DFT results

CaCu5-type LaNi5, +1% biaxial strain in the (0001) plane / DFT (PBEsol) / density of states within about 0.2 eV of the Fermi level 1.047 states/eV per atom / spin polarisation near the Fermi level -23.23 % / largest spin moment on one atom 0.294 μB / energy relative to the unstrained cell 2.278 meV/atom / mean in-plane stress, positive in tension 2.585 GPa
ZrTiGe2 [#123] / vdW-DF-cx / density of states within about 0.2 eV of the Fermi level 0.285 states/eV per atom / shear modulus (Hill average) 39.42 GPa / Young's modulus (Hill average) 106.1 GPa / energy relative to the P-6m2 structure 23.77 meV/atom
VNiSi [#216] / r2SCAN meta-GGA / density of states within about 0.2 eV of the Fermi level 1.113 states/eV per atom / mean Fermi velocity 1.507 10⁵ m/s / spin polarisation near the Fermi level 95.99 % / largest spin moment on one atom 0.956 μB
TaMoN [#129] / DFT-LDA / density of states within about 0.2 eV of the Fermi level 0.264 states/eV per atom
MoNiSi4 [#166] / DFT-LDA (remark: doubtful) / density of states within about 0.2 eV of the Fermi level 0.266 states/eV per atom
CdGeAs4P2 [#187], at 12 GPa / DFT (PBE) / density of states within about 0.2 eV of the Fermi level 0.288 states/eV per atom
PdCoSi2 [#26] / DFT (PBEsol) / density of states within about 0.2 eV of the Fermi level 0.295 states/eV per atom
Ti4C3N [#221] / RPBE / density of states within about 0.2 eV of the Fermi level 0.230 states/eV per atom / shear modulus (Hill average) 186.0 GPa / Young's modulus (Hill average) 446.4 GPa / elastic constant C11 503.4 GPa / elastic constant C12 120.4 GPa / elastic constant C44 182.4 GPa
WC-type NbN / PBEsol+SOC / density of states within about 0.2 eV of the Fermi level 0.119 states/eV per atom
NbTiS4 [#187] / r2SCAN+rVV10 / density of states within about 0.2 eV of the Fermi level 0.470 states/eV per atom
Cu2AuAl [Fm-3m] / DFT (PBE) / density of states within about 0.2 eV of the Fermi level 0.267 states/eV per atom / mean Fermi velocity 12.27 10⁵ m/s
Hg2STe [#123] / r2SCAN meta-GGA / density of states within about 0.2 eV of the Fermi level 0.428 states/eV per atom / mean Fermi velocity 6.268 10⁵ m/s
SnSTe [#156] / DFT-LDA / density of states within about 0.2 eV of the Fermi level 0.320 states/eV per atom
SiC [#194] / DFT (PBEsol) / density of states within about 0.2 eV of the Fermi level 0.124 states/eV per atom / energy relative to the P63mc structure 713.6 meV/atom
Mg3CO [#67], at 4 GPa / DFT-LDA / density of states within about 0.2 eV of the Fermi level 0.091 states/eV per atom
WCo7 [Pmm2], +1.5% biaxial strain in the (100) plane / DFT (PBE) / density of states within about 0.2 eV of the Fermi level 1.117 states/eV per atom / spin polarisation near the Fermi level -35.93 % / largest spin moment on one atom 1.654 μB / mean in-plane stress, positive in tension 5.388 GPa
CuInO2 [#160], at 1.5 GPa / DFT (PBE) / density of states within about 0.2 eV of the Fermi level 0.394 states/eV per atom / mean Fermi velocity 1.875 10⁵ m/s
CaCu5-type YCu5 [#191], -0.5% biaxial strain in the (0001) plane / revTPSS (remark: doubtful: the average over energy may be far from the value at the Fermi level itself, and can even change the other way) / density of states within about 0.2 eV of the Fermi level 0.554 states/eV per atom
HgCePd [#189] / r2SCAN meta-GGA / density of states within about 0.2 eV of the Fermi level 1.302 states/eV per atom / spin polarisation near the Fermi level 42.08 % / largest spin moment on one atom 0.861 μB
GeIn2S2Te2 [#160] / rVV10 / density of states within about 0.2 eV of the Fermi level 0.591 states/eV per atom
HfVWN3 [P3m1], at 4.5 GPa / DFT-LDA (remark: doubtful: the cell's symmetry or starting geometry may have kept it from a lower structure) / density of states within about 0.2 eV of the Fermi level 0.529 states/eV per atom
RePtSb [#216], on the lattice of MnPtSb / DFT (PBEsol) / density of states within about 0.2 eV of the Fermi level 1.490 states/eV per atom / mean Fermi velocity 2.698 10⁵ m/s / spin polarisation near the Fermi level -8.46 % / largest spin moment on one atom 0.939 μB
GaAl [R-3m], -3% biaxial strain in the (0001) plane, other dimensions held / DFT (PBEsol) / density of states within about 0.2 eV of the Fermi level 0.376 states/eV per atom / mean Fermi velocity 14.36 10⁵ m/s
Ge3Si2C [P3m1] / DFT (PBEsol) / density of states within about 0.2 eV of the Fermi level 0.084 states/eV per atom